CHGNet 0.3.0+D3(BJ) (machine-learned potential) run on cubic ordered Sc0.75In0.25N (space group Pm-3m, #221), under biaxial strain of -2.4% in the (001) plane finished: strain energy Es = 11.83 meV per atom, average in-plane normal stress (+ tensile, − compressive) = -7.742 GPa
LAK run on tetragonal La2FeAlO6 (space group P4/mmm, #123) finished: electronic density of states near the Fermi level (within about 0.2 eV) = 0.281 states/eV per atom, DOS spin polarization near EF = -33.23 %, maximum local spin moment = 2.242 μ_B
PBE run on InGaAl2Sb4 (space group P-4m2) finished: mean atomic volume = 31.6 A^3/atom
PBE run on hexagonal ordered Ge0.5Si0.5C (space group P63mc, #186) finished: mean atomic volume = 11.3 A^3/atom